First-principles data

cubic boron monophosphide, O_i defect, neutral charge state by r²SCAN (remark: rough, as an atom is too loosely held to be harmonic) => on-site force constant of O (softest direction) 1.7 eV/Å², on-site force constant of O (intermediate direction) 7.7 eV/Å², on-site force constant of O (stiffest direction) 77.7 eV/Å²
wurtzite gallium(III) nitride, O_i defect, neutral charge state by r²SCAN (remark: rough, as an atom is too loosely held to be harmonic) => on-site force constant of O (softest direction) 2.0 eV/Å², on-site force constant of O (intermediate direction) 17.9 eV/Å², on-site force constant of O (stiffest direction) 40.9 eV/Å²
zinc-blende GaP (space group F-43m), O on P's site, charge +1 by GGA-PBEsol (remark: rough, as an atom is too loosely held to be harmonic) => on-site force constant of O (softest direction) 3.6 eV/Å², on-site force constant of O (intermediate direction) 9.9 eV/Å², on-site force constant of O (stiffest direction) 9.9 eV/Å²
cubic boron nitride (BN) (space group F-43m, No. 216), O_i defect, charge state -2 by HSE => on-site force constant of O (in any direction) 46.8 eV/Å²
bixbyite indium sesquioxide by GGA-PBEsol => on-site force constant of O (softest direction) 8.4 eV/Å², on-site force constant of O (intermediate direction) 9.3 eV/Å², on-site force constant of O (stiffest direction) 15.6 eV/Å²
cubic aluminium phosphide, O_i defect, charge state -2 by GGA-PBEsol => on-site force constant of O (in any direction) 10.5 eV/Å²